Crystal & System & Functional & Remark & Result \\
\hline
pristine tungsten (110) substrate & C atom (bonded to 3 H and C) of intact adsorbed EtI, at a coverage of 0.88/nm² & RPBE ΔSCF on r2SCAN+rVV10 geometries & not checked against measurements; at best metastable, as a reacted form is lower & core-level C 1s binding-energy shift (relative to C bonded to 3 H and C in gaseous EtI, after adding the adsorbate-free surface's work function) -1.43 eV \\
GaN (0001) face covered with adsorbed hydrogen & reaction SiH2Cl2(g) + H* → SiH2Cl* + HCl(g) (exchange with a surface group; the molecule's Cl atom bonds to the surface group's H atom, and the rest of the molecule stays on the surface) at a surface Ga atom, 0.75 ML H coverage, 1.05 nm² surface cell & r2SCAN+rVV10 & not checked against measurements & activation energy from an intermediate 1.06 eV; transition-state energy relative to the separated reactants 0.17 eV; reverse barrier from an intermediate 0.63 eV; overall barrier height, largest energy difference between any state and a later, higher one, counting desorption 1.63 eV \\
MgO & F atom occupying an O lattice site complexed with an Al atom occupying a Mg lattice site (FO–AlMg), charge 0, atom: O with 1 Al at 1.92 Å and 5 Mg at 2.14 to 2.24 Å, 1.9 Å from the defect & r2SCAN & - & O Bader charge q (ground state) -1.70 e; change in O Bader charge relative to the perfect crystal -0.03 e \\
sapphire (Al$_2$O$_3$) & Ni at an interstitial site (Ni$_{\mathrm{i}}$), charge +1, spin 1/2, about Ci symmetry, nucleus: Al with 6 O at 1.84 to 1.99 Å, 3.68 Å from the atom with the most spin, mean of 2 alike & HSE06 & the isotropic part lacks core polarization & aluminum-27 A-tensor principal value closest to zero 2.84 MHz; principal ²⁷Al hyperfine coupling of second-largest magnitude 3.01 MHz; aluminum-27 A-tensor principal value with the largest magnitude 4.79 MHz \\